Simulation summary

compound	symmetry	system	functional	remark	result
epsilon-FeSi	P213	neutral H interstitial, 32-atom cell	GGA-PBE	-	net spin moment of the cell 0.993 μB; largest spin moment on one atom 0.189 μB
CaPbMo<sub>2</sub>O<sub>8</sub> (calcium lead molybdenum oxide)	#82	neutral Cu in an interstitial position (Cu<sub>i</sub>), 24-atom cell	GGA-PBEsol	-	net spin moment of the cell 1 μB; largest spin moment on one atom 0.147 μB
delafossite silver indium oxide	#166	neutral Ag-on-In antisite (Ag<sub>In</sub>), 28-atom cell	PBE+D4	-	net spin moment of the cell 2 μB; largest spin moment on one atom 0.598 μB
Ba2LaTaO6	R-3	W substituting for Ta, 1 in 4	HSE	doubtful	net spin moment of the cell 1 μB
BaNa<sub>2</sub>S<sub>2</sub> (barium sodium sulfide)	#164	neutral missing Na atom (V<sub>Na</sub>), 30-atom cell	GGA-PBE	doubtful	net spin moment of the cell 0.301 μB; largest spin moment on one atom 0.023 μB
kyanite (Al<sub>2</sub>SiO<sub>5</sub>)	#2	neutral missing Si atom (V<sub>Si</sub>) (site 1 of 2), 32-atom cell	GGA-PBEsol	-	net spin moment of the cell 4 μB; largest spin moment on one atom 0.731 μB
WMo<sub>2</sub>S<sub>6</sub> (tungsten molybdenum sulfide)	#8	Fe substitutional on Mo (Fe<sub>Mo</sub>) (site 2 of 2), 1 in 6	DFT-LDA	doubtful: the moment doesn't fit the electron count, so bands are partly filled on this k-mesh	net spin moment of the cell 1.801 μB; largest spin moment on one atom 1.023 μB
ordered Ge<sub>0.25</sub>Si<sub>0.75</sub>O<sub>2</sub>	#65	Nb substitutional on Ge (Nb<sub>Ge</sub>), 1 in 4	GGA-PBEsol	-	net spin moment of the cell 1 μB; largest spin moment on one atom 0.754 μB